Compound  Symmetry  Theory  Result
Ba₂Pt₃RuO₁₂  #166  DFT (r2SCAN)  volume 13.8 Å³ per atom
MgNiW₂O₈  #1  r²SCAN+U shifted to the HSE06 gap  refractive index at 589 nm (at 30° from c) 2.11; refractive index at 589 nm (at 31° from a) 2.17; refractive index at 589 nm (at 29° from b) 2.26